At the DFT (r2SCAN) level, a neutral Se vacancy (site 1 of 3) in a sheet of Ge2SSe3 (36-atom cell) (remark: doubtful) shows a work function Φ of 5.22 eV.

At the DFT-PBEsol level, BeZn2S2Se (010) (Imm2) (thickness t = 22.2 Å) shows a theoretical energy band gap of 2.57 eV.

According to DFT-PBE, Ru substituting for Nb (Ru_{Nb}) in R-Nb2O5 (x_Ru = 12.5%) has a total magnetization of the cell of 2.999 Bohr magnetons and a highest spin moment of any atom of 1.724 Bohr magnetons.

According to DFT (LDA), a two-dimensional structure of WMoS4 (Cm) (1-layer-thick film) has a cleavage energy Ecl of 0.33 J/m^2.

At the DFT-PBEsol level, Sc2AlN3 (001) (Immm) (thickness t = 18.5 Å) shows an ionisation energy of 3.41 eV.

At the DFT (r2SCAN) level, GdNi5 (P6/mmm) shows a D(E) averaged from about 0.4 eV below to about 0.4 eV above EF of 0.863 states/eV per atom, a spin polarisation in the vicinity of the Fermi level of -43.28 % and a highest spin moment of any atom of 6.744 Bohr magnetons.

At the DFT-PBE level, xenotime YPO4 (I4_1/amd) (remark: doubtful: it includes the strain energy of another functional's geometry) shows a heat of formation of -3.02 eV/atom.

At the DFT-PBE level, hexagonal CsMgCl3 (P6_3/mmc) shows a relative permittivity εr (electronic contribution, averaged over directions) of 2.628.

At the r²SCAN+D3(BJ) level, Al2CS (P3m1) (remark: doubtful) shows a harmonic average of the effective mass of holes over crystal directions of 0.548 m_e.

According to DFT-PBE, PdHf2 (Fm-3m) has a D(E) averaged from about 0.4 eV below to about 0.4 eV above EF of 1.344 states/eV per atom.

According to PET-MAD-S 1.6 (machine-learned potential), the (010) surface of IrAgTe4 (P21/c) (6.6 Å film) has a surface formation energy of 0.28 J/m^2.

At the DFT-PBEsol level, Al3Ni2 (10-11) (R-3m) (thickness t = 7.1 Å) shows a surface formation energy of 1.65 J/m^2.

According to DFT-PBE, Al3BSb4 (P-43m) has a ρ of 4.458 g/cc, an average nearest-neighbor distance ⟨dNN⟩ of 2.489 Å, an a-axis length of 5.996 Å, an average distance from B to its 4 nearest neighbors of 2.376 Å and an average distance from Al to its 4 nearest neighbors of 2.678 Å.

At the DFT (LDA) level, Sn5Ge11 (P3m1) shows a theoretical occupied-unoccupied gap of 0.000 eV.

According to DFT-PBEsol, bcc Fe (001) (Im-3m) (thickness t = 12.5 Å) has a D(E) averaged from about 0.2 eV below to about 0.2 eV above EF of 1.210 states/eV per atom, a spin polarisation in the vicinity of the Fermi level of 0.11 % and a highest spin moment of any atom of 2.860 Bohr magnetons.

According to DFT-PBE, wurtzite AlAs (11-20) (P6_3mc) (thickness t = 12.1 Å) has a surface formation energy of 0.64 J/m^2.

According to r²SCAN+D3(BJ), a two-dimensional structure of MoSTe (R3m) (1-layer-thick film) has a harmonic average of the effective mass of holes over crystal directions of 4.529 m_e.

At the HSE06@PBE level, C substituting for N (site 2 of 2) in NaAgN2O4 (Cm) (25% C) (remark: doubtful) shows a theoretical widest DOS gap near the Fermi level EF of 2.007 eV.

According to DFT-PBEsol, Zn substituting for In (site 2 of 6) in In6N5P (P3m1) (1 in 24) (remark: doubtful) has a substitution energy of 0.60 eV.

At the DFT (r2SCAN) level, Pb substituting for Mo (Pb_{Mo}) in WMoSi4 (Fddd) (substituted fraction x = 1/4) shows a D(E) averaged from about 0.4 eV below to about 0.4 eV above EF of 0.317 states/eV per atom.

According to DFT (r2SCAN), neutral Hf on the Ti site (Hf_{Ti}) (site 1 of 2) in Hf2Ti3CN4 (R-3m) (40 atoms per supercell) has a D(E) averaged from about 0.4 eV below to about 0.4 eV above EF of 0.342 states/eV per atom.

At the DFT-PBE level, Al substituting for Zn (site 2 of 2) in MgCdZn2S4 (R3m) (1 in 8) (remark: doubtful) shows a substitution energy of 0.70 eV.

At the PBEsol+D3(BJ) level, In2NSb (11-20) (R3m) (thickness t = 7.8 Å) (remark: doubtful: it includes the strain energy of another functional's geometry) shows a surface formation energy of 0.55 J/m^2.

At the DFT-PBEsol level, ZrOSe (P2_13) shows an a-axis length of 5.795 Å, a ρ of 6.354 g/cc, an average nearest-neighbor distance ⟨dNN⟩ of 2.287 Å and a minimum atomic pair distance r_min of 2.098 Å.